When rock-salt MgO (-1.5% biaxial strain in the (001) plane, other dimensions held) is calculated with vdW-DF-cx, the theoretical smallest valence-to-conduction band gap at the same k-point is 4.708 eV. When unstrained MgO (Fm-3m) is measured, the band gap is 7.7 eV (direct, optical).

We ran PBE0@PBE on ZnCdMgS₃ in P3m1 and found that its theoretical smallest valence-to-conduction band gap at the same k-point is 3.535 eV.